Computed values

At the HSE06@PBE level, tetragonal CdInGaSe₄ (I4̄) ((110)-plane biaxial strain: -4.5%, cell clamped out of plane) shows a theoretical band gap of 1.85 eV.
According to DFT (PBEsol), trigonal ZrTiVN₃ (P3m1) (under uniaxial strain of +1.6% in the [11̄00] direction, other dimensions fixed) has a theoretical band gap of 0.00 eV.
According to DFT (PBEsol), CuAu-ordered Ga₀.₅Al₀.₅N (+1.5% biaxial strain parallel to (110)) has a theoretical band gap of 2.61 eV.
At the DFT (PBEsol) level, Zr3Ti3C2N4 (Cm) (+3% uniaxial strain along [010], other dimensions held) shows a theoretical band gap of 0.00 eV.
At the revPBE+D3(BJ) level, hexagonal Li3Sb (P63/mmc) shows a theoretical band gap of 0.31 eV. In the lab, it shows a band gap of 1.0 eV (hexagonal, n-type photocathode).
According to HSE06@PBE, rutile-type zinc fluoride has a theoretical band gap of 5.94 eV. Measurements on it find a band gap of 7.0 eV.
According to DFT (PBEsol), orthorhombic Ag₃Zn₃Pb₂ (Pmm2) (lattice parameters set to Ag₃Zn₃Sn₂ values) has a theoretical band gap of 0.00 eV.
According to DFT (PBE), monoclinic ScBN₂ (C2/m) (+1.2% biaxial strain parallel to (001)) has a theoretical band gap of 0.00 eV.
According to PBE+D3(BJ), CaZnO2 (P-4m2) has a theoretical band gap of 1.85 eV.
According to r2SCAN meta-GGA, orthorhombic ZrTa₂MoSi₈ (C222) has a theoretical band gap of 0.00 eV.
At the HSE06@PBE level, GeSi5 (Imm2) (+2.4% shear strain between [100] and [001]) shows a theoretical band gap of 0.97 eV.
According to PBE0@PBE, orthorhombic ordered W₀.₅Mo₀.₅O₃ (Pmm2) has a theoretical band gap of 2.44 eV.